{"compound": "Na3LuSb2", "space_group": "P-3m1", "method": "DFT (r2SCAN)", "mass density [g/cm³]": 5.24, "cohesive energy of the solid [eV per atom]": 2.79}